In2SeS, Te substituting for Se in a sheet, 1 in 9 by PBE (remark: doubtful) → ionization potential 6.0 eV
HfSSe in P2/m, 2D slab, N = 4 layers by MS2 → ionization potential 6.0 eV
Re3Se4Cl in P-1, sheet, 1 layer by HSE06@PBE → ionization potential 6.7 eV
In2PSb in R3m, (11-20) facet, 6.7 Å slab by PBE → ionization potential 4.9 eV
chalcopyrite LiInTe2 in I-42d, (110) surface, 9.2 Å film by PBEsol → ionization potential 5.5 eV
Si3Ge2Sn in P3m1, (11-20) facet, 4.0 Å thick hydrogen-passivated film by PBE → ionization potential 5.0 eV
AgMgN in Pnma, (010) facet, 3.6 Å slab by RPBE → ionization potential 3.5 eV
W2SSe2Te in Cm, 2D slab, N = 2 layers by LDA (remark: doubtful) → ionization potential 4.4 eV
SnGeTe2 in Cm, (010) facet, 8.5 Å slab by PW91 → ionization potential 4.5 eV
Sb2Te3 in Pnma, 2D slab, layer number N = 1 by HSEsol → ionization potential 5.2 eV
PbSnO2 in P21/m, sheet, 2 layers by PBE → ionization potential 4.2 eV
AlLiH4 in P-43m, (110) facet, 8.5 Å slab by r2SCAN → ionization potential 7.0 eV
ZnHg2Te3 in Imm2, (010) facet, 6.9 Å slab by PBE → ionization potential 5.0 eV
α-SnO, 2D slab, N = 5 layers by r²SCAN+D3(BJ) → ionization potential 4.3 eV [measured: SnO (P4/nmm): ionisation energy 4.65 eV (film, p-type, measured in air, photoelectron spectroscopy in air)]
wurtzite InN in P6_3mc, (10-10) facet, 12.3 Å slab by PBE → ionization potential 5.0 eV
SnHfS4 in C2/m, 2D slab, layer number N = 1 by PBE+D3(BJ) → ionization potential 6.6 eV